First-principles data

At the DFT (r2SCAN) level, Nb2B2As (Pmmn, #59) shows a density of 6.97 g/cm³, a cohesive energy of 6.26 eV/atom and a states at Fermi level of 0.423 per eV per atom. According to DFT (r2SCAN), ReMoRuIn18O36 (P3, #143) has a shear modulus of 67 GPa and a Young's modulus of 177 GPa. According to DFT (r2SCAN), SnGeO3 (P-31m, #162) has a density of 3.81 g/cm³ and a cohesive energy of 4.79 eV/atom. At the r2SCAN+U level, NiS2O7 (P21) shows a shear modulus of 29 GPa and a Young's modulus of 72 GPa.